Computed values

## interstitial C at the (113) twin boundary in C54 TiSi2, 2.79 solute atoms per nm², with a the shortest axis and c the longest
r2SCAN + Landauer transport results
remark: this method missed its lab check on pure metals' clean boundaries; may not be converged
ΔRA relative to the clean boundary: 0.28 fΩ m²
resistance-area product: 1.95 fΩ m²
electron reflection coefficient R (mean): 54.0 %
Landauer conductance divided by cross-sectional area: 0.2765 ×10¹⁵ S/m²

## reaction Rh(MeCp)(chd)(g) + 6 (CH3)2NNH2(g) → Rh(s) + C6H6(g) + 6 CH3NCH2(g) + 6 HCN(g) + 21/2 H2(g), chd: 1,3-cyclohexadiene
rev-vdW-DF2 results
remark: this method missed its lab check, putting depositions too far uphill
reaction energy (electronic): 10.84 eV
thermodynamic driving force as ΔG of reaction at 200 °C, each gas at 1 bar: -3.62 eV
thermodynamic driving force as ΔG of reaction at 300 °C, each gas at 1 bar: -6.01 eV
thermodynamic driving force as ΔG of reaction at 400 °C, each gas at 1 bar: -8.42 eV

## gas-phase reaction Zr(NMe2)3(hmds) → Zr(NMe2)3 + hmds, hmds: bis(trimethylsilyl)amido
a collision-limit estimate on r2SCAN-D4//PBE0-D3(BJ) results
remark: not checked against measurements
upper-bound log10 k(p→∞) at 200 °C, with k in s⁻¹: -25.9
upper-bound log10 k(p→∞) at 300 °C, with k in s⁻¹: -17.6
upper-bound log10 k(p→∞) at 400 °C, with k in s⁻¹: -11.8

## gaseous HfCl(OMe)3⁻, doublet, anion of: chlorotrimethoxohafnium
ωB97X-D3(BJ) results
remark: the ion is at best metastable
distance between the hafnium and chlorine atoms: 2.530 Å
shortest distance from the central hafnium atom to a ligand oxygen atom: 1.993 Å
longest center-to-ligand Hf–O distance: 2.004 Å
smallest Cl–Hf–O valence angle: 87 deg
max. bond angle Cl-Hf-O: 164 deg
minimum bond angle θ(O–Hf–O): 93 deg

## W (Im3̄m), slip by 1/2[111̄] on the (112) plane
DFT-r2SCAN results
remark: not checked against measurements
unstable SFE with out-of-plane relaxation only: 2019 mJ/m²
u_max/u_slip on the γ-line, with relaxation only perpendicular to the slip plane: 0.43
theoretical shear strength from the maximum slope of the γ-surface slip path, with relaxation only perpendicular to the slip plane: 29.36 GPa

## a-SiO₂ (4.1 OH/nm²), bis(cyclopentadienyl)dimethylhafnium adsorbed on a full inhibitor layer of bis(dimethylamino)dimethylsilane (bound by SiMe2(NMe2)2 + H* → SiC4H12N* + C2H7N; 2.1 per nm²), 1.45 nm² cell
transition-state theory on ωB97M-V//r2SCAN+rVV10 results
remark: not checked against measurements; one patch of a glass that a learned potential made; the slab has a lower form; with estimated vibrations
activation energy of non-dissociative desorption at 250 °C (Arrhenius): 0.85 eV
log10(k_des/s⁻¹) for molecular desorption at 150 °C: 7.6
log10(k_des/s⁻¹) for molecular desorption at 250 °C: 9.6
log10(k_des/s⁻¹) for molecular desorption at 350 °C: 10.9

## p(2×1)-O/Mo(110) (0.5 ML, threefold hollow), surface Mo atom (bonded to 2 O and 10 Mo, and to N of the adsorbate; 1.0 Å below the adsorbate-free surface's top heavy atom) beside intact adsorbed imidazole, coverage 0.89 per nm²
r2SCAN on r2SCAN+rVV10 geometries results
remark: at best metastable, as a reacted form is lower
ground-state q_Bader(Mo): 0.79 e
QTAIM charge of Mo in the presence of the core hole, including the hole's charge: 0.32 e

## wurtzite GaN (P6₃mc), silicon replacing nitrogen (Si_N), charge -1, no free-carrier scattering, 1e20 defects/cm³, averaged over directions
HSE06 (partly with r2SCAN force constants) + T-matrix and Boltzmann transport results
remark: the same calculation in r2SCAN missed its lab check on dopants that give free carriers; the defect's scattering is probably a little low; the change in the bonds probably reaches beyond the atoms calculated
thermal conductivity (lattice part, 200 K): 194 W/m·K
thermal conductivity (lattice part, 400 K): 99.5 W/m·K
thermal conductivity (lattice part, 600 K): 69.7 W/m·K